Simulation summary

harmonic transition-state theory on r2SCAN+rVV10//rev-vdW-DF2 run on dissociation of adsorbed CH3CH2OH to adsorbed CH2CH2OH and H on Ru(0001) with 2.5 preadsorbed acetylacetonate ligands per nm², 1.59 nm² cell, acac: acetylacetonate (remark: the same calculation in rev-vdW-DF2 missed its lab check on clean surfaces' barriers) finished: log10(k_1/s⁻¹), forward step, T = 200 °C = 6.0, log10(k_1/s⁻¹), forward step, T = 300 °C = 7.1, log10(k_1/s⁻¹), forward step, T = 400 °C = 7.9, log10(k_rev/s⁻¹) at 300 °C, per site at unit coverages = 9.9